{"compound": "In7GaSe8", "system": "neutral Se-on-In antisite (site 1 of 3) in a sheet, 32-atom cell", "method": "r2SCAN meta-GGA", "remark": "doubtful", "electron affinity χ [eV]": 5.47}